Computed values

## amorphous SiO2 terminated by -OSi(CH₃)₃ at 2.1 nm⁻² and -OH at 2.1 nm⁻², etch step (*O)3Si(OH) + HF(g) + NH3(g) → (*O)2SiF(OH) + *OH + NH3(g) (HF breaking the Si-O back bond, with NH3 as the proton's relay), at the Si that starts bonded to O at 1.60, O at 1.61, O at 1.62 and O at 1.65 Å, whose 1.61 Å bond breaks, 1.45 nm² cell
transition-state theory on HSE06-D3(BJ)//r2SCAN+rVV10 results
remark: r2SCAN+rVV10 missed its lab check on barriers; a lower path may exist; a proton is already shared or passed in the adsorbed state; one patch of a glass that a learned potential made; one site of one small amorphous model; the products lie above the transition state
log10 of the rate constant of crossing the barrier in s⁻¹ (from the adsorbed state, 25 °C): -15.1
log10 of the rate constant of crossing the barrier in s⁻¹ (from the adsorbed state, 250 °C): -2.8
log10 of the rate constant of crossing the barrier in s⁻¹ (from the adsorbed state, 600 °C): 3.8

## beta-Si3N4 (0001) surface bearing 6.0 NH2 and 6.0 NH per nm², etch step (*N)2(*NH)Si(NH2) + HF(g) + H2O(g) → (*N)2SiF(NH2)···*NH2 + H2O(g) (HF adding across the Si-N back bond (to *NH), with H2O as the proton's relay), 1.50 nm² cell
transition-state theory on ωB97M-V//r2SCAN+rVV10 results
remark: r2SCAN+rVV10 missed its lab check on barriers; a lower path may exist; the products lie above the transition state; this method's largest rise lies between other states
log10 of the rate constant of crossing the barrier in s⁻¹ (from the adsorbed state, 25 °C): -11.9
log10 of the rate constant of crossing the barrier in s⁻¹ (from the adsorbed state, 250 °C): -1.6
log10 of the rate constant of crossing the barrier in s⁻¹ (from the adsorbed state, 600 °C): 3.9

## bare Ge(100), with buckled dimers (p(2×2)), reaction SiCl4 → SiCl3* + Cl* (dissociative adsorption), 1.28 nm² cell
transition-state theory on r2SCAN+rVV10 results
remark: this method missed its lab check on barriers
log10 of the rate constant of crossing the barrier in s⁻¹ (from the adsorbed state, 300 °C): 8.4
log10 of the rate constant of crossing the barrier in s⁻¹ (from the adsorbed state, 400 °C): 8.9

## mono-Cl-terminated Si(100)-(2×1) (one Cl bonded to each dimer atom), etch step (*O)2(*SiCl)SiCl + Cl(g) → (*O)2SiCl2 + *SiCl• (Cl• breaking the Si-Si dimer bond; O inserted in two of its back bonds), 1.18 nm² cell
transition-state theory on rev-vdW-DF2//r2SCAN+rVV10 results
remark: r2SCAN+rVV10 missed its lab check on barriers; a lower path may exist; semilocal DFT tends to lower or remove radicals' barriers
log10 of the rate constant of crossing the barrier in s⁻¹ (from the adsorbed state, 25 °C): 7.8
log10 of the rate constant of crossing the barrier in s⁻¹ (from the adsorbed state, 250 °C): 9.8
log10 of the rate constant of crossing the barrier in s⁻¹ (from the adsorbed state, 600 °C): 10.9